Computed values

YZr (#59) was studied in r2SCAN meta-GGA, where its number of 4d electrons per yttrium atom in filled states equals 2.1, its yttrium 4d band centre (filled states only, Fermi level at zero) equals -1.02 eV, its number of 4d electrons per zirconium atom in filled states equals 3.0 and its zirconium 4d band centre (filled states only, Fermi level at zero) equals -1.21 eV.